Calculated properties

SnSi4C5 [R3m] by PET-OMAD-S (machine-learned potential) (remark: without LO-TO splitting) -> highest-frequency Γ mode without LO–TO splitting 900 1/cm
TiMoN2 [P63/mmc], at 12 GPa by DFT-PBEsol (remark: without LO-TO splitting) -> highest-frequency Γ mode without LO–TO splitting 662 1/cm